formula	symmetry	theory	result
cubic MgZnIn	F-43m	DFT-r2SCAN	d_NN(Mg–Zn) 2.76 Å; d_NN(Zn–In) 2.76 Å
monoclinic EuI2	-	r2SCAN+rVV10 shifted to the HSE06 gap	RI at 589 nm (27° from the c axis) 2.01; principal refractive index at 589 nm (35° from a) 2.02; index of refraction for b-polarized light (589 nm) 2.04
Y3Mg2Au3	P63/mcm	DFT-r2SCAN	N(E_F) 0.66 per eV per atom
monoclinic KMgZnCl5	C2/c	r2SCAN+rVV10	density of states effective mass for electrons 0.43 mₑ; conduction band effective density of states N_c at 300 K 7e+18 per cm³; CB1–CB2 separation 0.78 eV; hole eff. mass 4.0 mₑ; valence band DOS mass 8.3 mₑ; N_V (300 K) 6e+20 per cm³